| Compound | Case | Theory | Remark | Result |
|---|---|---|---|---|
| gas-phase ligand exchange Hf(N(CH3)2)3Cp + SiH2Cl2 → Hf(N(CH3)2)2CpCl + SiH2ClN(CH3)2 | - | ωB97M-V//ωB97X-D3(BJ) | - | Eckart tunneling coefficient of the highest-lying transition state at 100 °C 1; Eckart tunneling coefficient of the highest-lying transition state at 200 °C 1; Eckart tunneling coefficient of the highest-lying transition state at 300 °C 1; Eckart tunneling coefficient of the highest-lying transition state at 400 °C 1 |
| free-standing (01-11) La2O3 slab (hexagonal, P-3m1) comprising 6 cation layers | indexed on a 3.9 × 3.9 × 6.1 Å cell, 2×1 cell, with 8 H2O taken up on each face per 55 Å² cell | PBEsol on r²SCAN+rVV10 geometries | not checked against measurements; some molecules are loosely bound and turn easily; sensitive to the arrangement of H | size of the vacuum-level shift from one face to the other 0.00 eV |